Simulation summary

[HSE] interstitially incorporated C close to where the SiO2 film meets the 4H-SiC(11-20) substrate, 0.9 Å into the 4H-SiC from interface 1, bonded to 1 C + 2 Si at charge +2, bonded to 1 C + 3 Si at charge -2 (remark: one site in one model; shallow levels aren't counted; a lower state of another sort isn't counted; the defect moves or rebonds away from this site): stable charge state at the VBM of 4H-SiC = 1 e, equilibrium charge state at E_F = E_C in 4H-SiC = 0.00 e